Computed values

formula	space group	functional	semilocal electron affinity [eV]	semilocal ionisation energy [eV]
orthorhombic TiGeO4(100) surface	Cmmm, orthorhombic	r²SCAN+rVV10	6.09	7.80